Computed values

barium orthovanadate (space group R-3m, No. 166)
functional: r2SCAN+rVV10
depth of the self-trapped electron's level: 1.67 eV
electron self-trapping energy: 0.68 eV
depth of the level of an electron self-trapped on V: 1.67 eV

radium silver scandium oxide Ra$_2$AgScO$_4$ (space group P4/mmm, No. 123)
functional: r2SCAN
static permittivity that screens a point charge: 18.0

Ti$_2$GeN (space group P6$_3$/mmc, No. 194)
functional: PBEsol
net magnetic moment: 0.00 μB/atom

Ba$_{16}$Zr$_3$Ti$_{12}$ReO$_{48}$ (space group R3m, No. 160)
functional: r2SCAN
net magnetic moment: 0.00 μB/atom